First-principles data

ordered In0.25Ga0.5Al0.25Sb in P-42m | DD-r2SCANH | calculated Eg (direct) 0.801 eV
thallium hexafluoroarsenate (TlAsF6) in R-3, (11-20) plane strained biaxially by +3%, remaining dimensions unchanged | GW (G₀W₀@PBEsol) | calculated Eg (direct) 9.078 eV
AgGa2AsS2 in I-4m2, under 1 GPa | TASK | calculated Eg (direct) 1.382 eV
InSbS3 in C2/m, -0.5% biaxial strain in the (100) plane | r2SCAN+D3(BJ) | calculated Eg (direct) 1.592 eV
ZnBiCl in Cmcm | HSE06+D3(BJ) | calculated Eg (direct) 0.705 eV | shear modulus (VRH average) 16.28 GPa | modulus of elasticity (Hill average) 42.03 GPa | isotropic Poisson ratio (VRH) 0.291
potassium phosphide (K3P) in P6/mmm | HSE06 hybrid DFT (remark: doubtful) | calculated Eg (direct) 0.278 eV
Ca2CdTe2S in Immm | DD-r2SCANH | calculated Eg (direct) 2.742 eV
Ba2Cu3AgO4 in C2/m, under 4.5 GPa | r2SCANh | calculated Eg (direct) 2.711 eV